{"formula": "NiCuP2", "sg": "P-3m1, No. 164", "xc": "HSE06 hybrid DFT", "compression modulus [GPa]": 133}